Computed values

PBE+D3 gives cubic potassium silicofluoride (Fm$\bar{3}$m) (uniaxial [001] strain of -0.8%) a mean electron mass of 0.57 m_e.